{"compound": "BaMo(PO₄)₂", "space_group": "No. 147", "method": "r2SCAN+U", "Ba-site V_zz [×10²¹ V/m²]": 9.53, "(V_xx − V_yy)/V_zz at the Ba site": 0.00, "unsigned quadrupole coupling constant (QCC) of Ba [MHz]": 54.4, "Ba NQR frequency ν_NQR (highest line) [MHz]": 27.2, "Mo-site V_zz [×10²¹ V/m²]": 14.1, "(V_xx − V_yy)/V_zz at the Mo site": 0.00}
{"compound": "Sr3Zn5", "space_group": "C2/m", "method": "r2SCAN", "ħω_p [eV]": 2.57, "root-mean-square Fermi velocity [×10⁵ m/s]": 3.20, "ρλ [×10⁻¹⁶ Ω m²]": 25.9, "minimum plasma frequency [eV]": 2.21, "maximum plasma frequency [eV]": 2.75, "product of resistivity and electron mean free path along the most favourable axis [×10⁻¹⁶ Ω m²]": 22.8}
{"compound": "AuInGa₄", "space_group": "No. 12", "method": "r2SCAN", "average volume of gold atoms by Bader partitioning [Å^3]": 23.6, "average volume of indium atoms by Bader partitioning [Å^3]": 20.6, "average volume of gallium atoms by Bader partitioning [Å^3]": 18.1}
{"compound": "BaAg₂PuCl₈", "space_group": "No. 2", "method": "r2SCAN+rVV10", "magnetic moment per atom [Bohr magnetons per atom]": 0.33}